First-principles data

[HSE12s] trigonal Ga2InN2As (space group P3m1): calculated electronic gap between occupied and empty levels = 0.024 eV
[rVV10] trigonal Pt3S2Se2Te2 (space group P3m1), neutral V(S) (site 1 of 2), 36-atom cell, from the pure elements: formation enthalpy = 1.52 eV
[r2SCAN+SOC] monoclinic ordered AgAl0.5Ga0.5Se2 (space group Pc): directional harmonic mean hole mass ⟨1/mh*⟩⁻¹ = 0.367 m_e
[GAM] orthorhombic barium bismuth oxide Ba2Bi2O7 (space group Imma), Sr(Ba) (site 2 of 2), 1 in 8: calculated max. energy gap near EF = 0.218 eV, calculated electronic gap between occupied and empty levels = 0.218 eV
[LDA] orthorhombic Zr5C4N (space group Immm) (remark: doubtful: it includes the strain energy of another functional's geometry): ΔHf = -1.20 eV/atom
[PBEsol] hexagonal intermetallic SrPt2Zn3 (space group P6/mmm), La(Sr), 1 in 6: N(E) within ~0.4 eV of EF = 0.385 states/eV per atom
[HSE06] ZnIn2SiO6 (space group R-3): calculated max. energy gap near EF = 3.434 eV, calculated electronic gap between occupied and empty levels = 3.434 eV
[PBEsol] RuZnCd5 (space group Immm): polycrystalline transverse sound velocity = 2.062 km s⁻¹, θD^el = 256.8 K
[HSE06] Rb2LiCrI6 (space group P-3m1), (10-10) surface, 6.8 Å film: VBM depth below vacuum = 5.92 eV
[r2SCAN+SOC] alpha-thorium chloride (001) surface, 12.8 Å film: VBM depth below vacuum = 8.69 eV
[r2SCAN] rhombohedral titanium nitride Ti3N (space group R-3c), vanadium substituting for Ti, 1 in 24: N(E) within ~0.4 eV of EF = 0.715 states/eV per atom
[HSE12s] WAl5 (space group P6322), Fe substituting for W, 1 in 6: N(E) within ~0.4 eV of EF = 0.178 states/eV per atom
[EAM (force field)] tetragonal intermetallic WPd8 (space group I4/mmm): lowest Γ-point phonon frequency excluding acoustic modes (imaginary reported as negative) = 99.91 cm^-1
[r2SCAN] Ga4P3Sb (space group P1), Sn substituting for Sb, 1 in 4: energy of substitution = 0.92 eV
[PBEsol] tetragonal intermetallic ScHfZnIn (space group P4mm): V/N = 19.3 Å^3/atom
[PBEsol] tetragonal Ga2ZnSiAs4 (space group I-42m): elastic stiffness constant C33 = 111.0 GPa, elastic stiffness constant C44 = 56.33 GPa, Hill-averaged Poisson ratio = 0.248, longitudinal sound speed in the polycrystalline material = 5.095 km s⁻¹, polycrystalline transverse sound velocity = 2.947 km s⁻¹, θD^el = 347.5 K
[PET-OMat-S (machine-learned potential)] monoclinic intermetallic TiNbAl6 (010) surface (space group C2/m), 5.7 Å film: surface formation energy = 1.80 J m⁻²
[rev-vdW-DF2] hexagonal ordered ZrZnGa0.5Al0.5 (space group P-6m2): N(E) within ~0.2 eV of EF = 0.381 states/eV per atom
[HSE06] C15 V2Ta, Au(V), 1 in 16: N(E) within ~0.4 eV of EF = 0.413 states/eV per atom
[HSE06] monoclinic intermetallic PdPt9Al6 (space group Cm), close pair (remark: doubtful: it includes the strain energy of another functional's geometry): pairwise interaction energy ΔE_int (positive = repulsive) = 0.005 eV
[HSE06] Sc2CrF8 (space group C2/m), (110) surface, 5.1 Å film: electron affinity (EA) = 2.87 eV
[PBEsol] WTi3O8 (space group Immm), neutral Ti vacancy (site 2 of 2), 36-atom cell: N(E) within ~0.4 eV of EF = 0.363 states/eV per atom, total spin moment ms of the cell = 0.000 μ_B, highest spin magnetic moment among all atomic sites = 0.000 μ_B
[r2SCAN] monoclinic ordered In0.4Ga0.6As0.8Sb0.2 (space group Cm): calculated max. energy gap near EF = 0.272 eV, calculated electronic gap between occupied and empty levels = 0.272 eV
[HSE06] monoclinic intermetallic Ta10W (100) surface (space group C2/m), 17.5 Å film: work function Φ = 3.55 eV